Computed values

Crystal & Case & Theory & Remark & Result \\
\hline
amorphous gallium-zinc oxide (5:1 Ga:Zn) & Ga atom (bonded to 5 O; to 4 O without the defect; 1.83 Å from the defect) at an O vacancy with one H 3.9 Å away (charge +1; as H on metal; the missing O was bonded to 3 Ga; the metals nearest to the vacant site are Ga at 1.8 Å, Ga at 2.1 Å, Ga at 2.4 Å, Ga at 2.9 Å and Ga at 3.2 Å) & HSE06 on r2SCAN geometries & such values missed their lab check; a learned potential made the glass & gallium-71 quadrupolar coupling C_Q -11.9 MHz \\
amorphous gallium-zinc oxide (2:1 Ga:Zn) & Ga atom (bonded to 4 O; 3.20 Å from the defect) at an O vacancy holding two H (charge 0; as two H on metals; the missing O was bonded to 2 Ga and 2 Zn; nearest metals Zn at 1.7 Å, Ga at 2.0 Å, Ga at 2.2 Å, Zn at 2.4 Å and Zn at 3.5 Å) & LAK on r2SCAN geometries & such values missed their lab check; a learned potential made the glass & gallium-71 quadrupolar coupling C_Q 16.3 MHz \\
amorphous mixed oxide of indium, gallium and zinc in the atomic proportions 3:2:1 & Ga atom (bonded to 4 O; 3.03 Å from the defect) at an O vacancy holding two H (charge 0; as two H on metals; the missing O was bonded to 1 In, 1 Ga and 1 Zn; nearest metals Ga at 1.8 Å, Zn at 1.9 Å, In at 2.2 Å, Ga at 3.2 Å and Ga at 3.5 Å) & r²SCAN & such values missed their lab check; a learned potential made the glass & gallium-71 quadrupolar coupling C_Q 21.1 MHz; quadrupolar asymmetry 0.34 \\
amorphous Ga-Zn oxide (Ga:Zn = 1:5) & Ga atom (bonded to 4 O; 3.12 Å from the defect) at an O vacancy (charge 0; the missing O was bonded to 1 Ga and 2 Zn; nearest metals Ga at 1.5 Å, Zn at 1.5 Å, Zn at 1.8 Å, Ga at 3.1 Å and Zn at 3.2 Å) & HSE06 on r2SCAN geometries & such values missed their lab check; a learned potential made the glass & gallium-71 quadrupolar coupling C_Q -11.0 MHz \\
amorphous gallium-zinc oxide (1:2 Ga:Zn) & Ga atom (bonded to 5 O; 3.47 Å from the defect) at an O vacancy (charge 0; the missing O was bonded to 1 Ga and 2 Zn; nearest metals Ga at 1.5 Å, Zn at 1.5 Å, Zn at 2.1 Å, Ga at 3.2 Å and Zn at 3.4 Å) & LAK on r2SCAN geometries & such values missed their lab check; a learned potential made the glass & gallium-71 quadrupolar coupling C_Q 26.3 MHz \\
amorphous Ga2O3 & Ga atom (bonded to 5 O; 2.87 Å from the defect) at an O vacancy holding one H (charge +1; as H on metal; the missing O was bonded to 3 Ga; nearest metals Ga at 1.7 Å, Ga at 1.9 Å, Ga at 2.8 Å, Ga at 2.9 Å and Ga at 3.2 Å) & r²SCAN & such values missed their lab check; a learned potential made the glass & gallium-71 quadrupolar coupling C_Q -16.6 MHz; quadrupolar asymmetry 0.49 \\
underdense amorphous InGaZnO₄ of density 5.24 g/cm³ & Ga atom (bonded to 4 O; 3.68 Å from the defect) at an O vacancy with one H 4.2 Å away (charge -1; as H on metal; the missing O was bonded to 2 In and 1 Zn; the metals nearest to the vacant site are In at 1.6 Å, In at 1.8 Å, Zn at 2.2 Å, Zn at 2.6 Å and In at 3.4 Å) & r²SCAN & such values missed their lab check; a learned potential made the glass; metals trap two of the electrons, and in HSE06 such forms are almost never as stable as charge +1; the sign means little, as η is near 1 & gallium-71 quadrupolar coupling C_Q -7.6 MHz; quadrupolar asymmetry 0.90 \\
amorphous In-Ga oxide (In:Ga = 1:5) & Ga atom (bonded to 4 O; 3.00 Å from the defect) at interstitial H (charge +1; as a hydroxyl; nearest metals Ga at 2.3 Å, Ga at 2.5 Å, In at 2.5 Å, Ga at 2.6 Å and Ga at 3.0 Å) & r²SCAN & such values missed their lab check; a learned potential made the glass & gallium-71 quadrupolar coupling C_Q 17.3 MHz; quadrupolar asymmetry 0.15 \\
amorphous In-Ga-Zn oxide (In:Ga:Zn = 2:3:1) & Ga atom (bonded to 5 O; 3.38 Å from the defect) at an O vacancy holding two H (charge 0; as two H on metals; the missing O was bonded to 1 In, 2 Ga and 1 Zn; nearest metals Ga at 2.0 Å, Ga at 2.2 Å, In at 2.3 Å, Zn at 2.8 Å and Ga at 3.4 Å) & LAK on r2SCAN geometries & such values missed their lab check; a learned potential made the glass & gallium-71 quadrupolar coupling C_Q 11.1 MHz \\
amorphous In-Ga-Zn oxide (In:Ga:Zn = 5:1:3) & Ga atom (bonded to 5 O; 3.51 Å from the defect) at an O vacancy with one H 3.8 Å away (charge -1; as H on metal; the missing O was bonded to 1 Ga and 2 Zn; the metals nearest to the vacant site are In at 1.6 Å, In at 1.8 Å, Zn at 1.9 Å, Zn at 3.5 Å and In at 3.6 Å) & LAK on r2SCAN geometries & such values missed their lab check; a learned potential made the glass; it may ionize in a larger cell; metals trap two of the electrons, and in HSE06 such forms are almost never as stable as charge +1 & gallium-71 quadrupolar coupling C_Q -24.6 MHz \\
amorphous In-Ga-Zn oxide (In:Ga:Zn = 1:3:6) & Ga atom (bonded to 5 O; to 4 O without the defect; 2.46 Å from the defect) at interstitial H (charge -1; as a hydroxyl; nearest metals Ga at 2.5 Å, Zn at 2.7 Å, Ga at 2.8 Å, Zn at 2.9 Å and In at 2.9 Å) & HSE06 on r2SCAN geometries & such values missed their lab check; a learned potential made the glass; metals trap two of the electrons, and in HSE06 such forms are almost never as stable as charge +1; includes a lasting rearrangement of the glass & gallium-71 quadrupolar coupling C_Q -12.1 MHz \\
amorphous gallium-zinc oxide (1:1 Ga:Zn) & Ga atom (bonded to 5 O; to 4 O without the defect; 2.43 Å from the defect) at an O vacancy holding two H (charge +2; as one H on metal and a hydroxyl; the missing O was bonded to 2 Ga and 1 Zn; nearest metals Ga at 1.5 Å, Zn at 2.4 Å, Ga at 2.5 Å, Zn at 3.1 Å and Zn at 3.3 Å) & LAK on r2SCAN geometries & such values missed their lab check; a learned potential made the glass & gallium-71 quadrupolar coupling C_Q -27.5 MHz \\
amorphous indium-gallium oxide (1:1 In:Ga) & Ga atom (bonded to 6 O; 3.72 Å from the defect) at an O vacancy with one H 3.3 Å away (charge -1; as H on metal; the missing O was bonded to 1 In and 2 Ga; the metals nearest to the vacant site are In at 1.5 Å, Ga at 1.7 Å, Ga at 2.7 Å, Ga at 3.5 Å and In at 3.7 Å) & HSE06 on r2SCAN geometries & such values missed their lab check; a learned potential made the glass; metals trap two of the electrons, and in HSE06 such forms are almost never as stable as charge +1 & gallium-71 quadrupolar coupling C_Q -18.0 MHz \\
amorphous indium-gallium oxide (1:2 In:Ga) & Ga atom (bonded to 5 O and 1 H; to 5 O without the defect; 1.95 Å from the defect) at interstitial H (charge -1; as H on metal; nearest metals Ga at 1.6 Å, Ga at 2.0 Å, Ga at 2.9 Å, Ga at 3.0 Å and In at 3.1 Å) & HSE06 on r2SCAN geometries & such values missed their lab check; a learned potential made the glass; usually not the lowest form at this charge & gallium-71 quadrupolar coupling C_Q -18.6 MHz \\
amorphous mixed oxide of indium, gallium and zinc in the atomic proportions 1:4:1 & Ga atom (with a share of the trapped electrons; neighbours O at 1.86, 1.87 and 2.00 Å; nearest metal Ga at 2.47 Å; 1.52 Å from the defect) at an O vacancy (charge 0; the missing O was bonded to 3 Ga; nearest metals Ga at 1.5 Å, Ga at 1.7 Å, Ga at 2.5 Å, Ga at 3.3 Å and Ga at 3.5 Å) & HSE06 on r2SCAN geometries & such values missed their lab check; a learned potential made the glass & gallium-71 quadrupolar coupling C_Q 24.1 MHz; quadrupolar asymmetry 0.59 \\
amorphous In-Ga-Zn oxide (In:Ga:Zn = 2:1:1) & Ga atom (bonded to 5 O; 3.81 Å from the defect) at an O vacancy with one H 3.7 Å away (charge -1; as H on metal; the missing O was bonded to 1 In, 1 Ga and 1 Zn; the metals nearest to the vacant site are In at 2.2 Å, In at 2.6 Å, Ga at 3.3 Å, Zn at 3.6 Å and Ga at 3.8 Å) & LAK on r2SCAN geometries & such values missed their lab check; a learned potential made the glass; it may ionize in a larger cell; metals trap two of the electrons, and in HSE06 such forms are almost never as stable as charge +1; includes a lasting rearrangement of the glass & gallium-71 quadrupolar coupling C_Q 12.4 MHz \\
amorphous indium-gallium oxide (3:1 In:Ga) & Ga atom (bonded to 4 O; 3.46 Å from the defect) at an O vacancy holding one H (charge -1; as H on metal; the missing O was bonded to 2 In and 2 Ga; nearest metals Ga at 1.8 Å, In at 2.3 Å, In at 2.6 Å, Ga at 3.4 Å and Ga at 3.5 Å) & r²SCAN & such values missed their lab check; a learned potential made the glass; the structure isn't a minimum in HSE06; it may ionize in a larger cell; metals trap two of the electrons, and in HSE06 such forms are almost never as stable as charge +1; includes a lasting rearrangement of the glass & gallium-71 quadrupolar coupling C_Q -12.3 MHz; quadrupolar asymmetry 0.54 \\
amorphous mixed oxide of indium, gallium and zinc in the atomic proportions 1:1:2 & Ga atom (bonded to 4 O; 3.52 Å from the defect) at interstitial H (charge -1; as H on metal; nearest metals Zn at 1.8 Å, Zn at 1.8 Å, Zn at 2.5 Å, Zn at 2.7 Å and In at 3.0 Å) & r²SCAN & such values missed their lab check; a learned potential made the glass; usually not the lowest form at this charge & gallium-71 quadrupolar coupling C_Q -11.5 MHz; quadrupolar asymmetry 0.81 \\
amorphous mixed oxide of indium, gallium and zinc in the atomic proportions 3:1:2 & Ga atom (bonded to 4 O; to 5 O without the defect; 2.28 Å from the defect) at an O vacancy (charge +2; the missing O was bonded to 1 In, 2 Ga and 1 Zn; nearest metals Zn at 2.2 Å, Ga at 2.3 Å, Ga at 2.4 Å, In at 2.5 Å and Zn at 3.4 Å) & HSE06 on r2SCAN geometries & such values missed their lab check; a learned potential made the glass & gallium-71 quadrupolar coupling C_Q 14.8 MHz \\
amorphous mixed oxide of indium, gallium and zinc in the atomic proportions 1:2:1 & Ga atom (bonded to 4 O; 3.89 Å from the defect) at interstitial H (charge -1; as H on metal; nearest metals Ga at 1.6 Å, In at 2.1 Å, Zn at 2.9 Å, Zn at 3.4 Å and Zn at 3.4 Å) & r²SCAN & such values missed their lab check; a learned potential made the glass; usually not the lowest form at this charge; includes a lasting rearrangement of the glass & gallium-71 quadrupolar coupling C_Q -10.6 MHz; quadrupolar asymmetry 0.79 \\
amorphous indium-gallium oxide (2:1 In:Ga) & Ga atom (bonded to 5 O; to 4 O without the defect; 3.25 Å from the defect) at an O vacancy (charge +2; the missing O was bonded to 2 In and 1 Ga; nearest metals Ga at 2.0 Å, In at 2.3 Å, In at 2.5 Å, Ga at 2.7 Å and In at 3.0 Å) & HSE06 on r2SCAN geometries & such values missed their lab check; a learned potential made the glass; the sign means little, as η is near 1 & gallium-71 quadrupolar coupling C_Q -22.2 MHz \\
amorphous mixed oxide of indium, gallium and zinc in the atomic proportions 1:1:4 & Ga atom (bonded to 4 O; 3.67 Å from the defect) at an O vacancy holding two H (charge 0; as two H on metals; the missing O was bonded to 2 In and 2 Zn; nearest metals In at 2.0 Å, Zn at 2.1 Å, Zn at 2.2 Å, In at 2.9 Å and Ga at 3.1 Å) & r²SCAN & such values missed their lab check; a learned potential made the glass & gallium-71 quadrupolar coupling C_Q -25.4 MHz; quadrupolar asymmetry 0.59 \\
amorphous mixed oxide of indium, gallium and zinc in the atomic proportions 1:3:2 & Ga atom (with a share of the trapped electrons; neighbours O at 1.90, 1.91 and 1.96 Å; nearest metal Zn at 2.43 Å; 1.75 Å from the defect) at an O vacancy with one H 3.9 Å away (charge -1; as H on metal; the missing O was bonded to 2 Ga and 1 Zn; the metals nearest to the vacant site are Zn at 1.2 Å, Ga at 1.8 Å, Ga at 2.2 Å, Zn at 3.1 Å and Zn at 3.6 Å) & LAK on r2SCAN geometries & such values missed their lab check; a learned potential made the glass; metals trap two of the electrons, and in HSE06 such forms are almost never as stable as charge +1; includes a lasting rearrangement of the glass & gallium-71 quadrupolar coupling C_Q -30.6 MHz; quadrupolar asymmetry 0.44 \\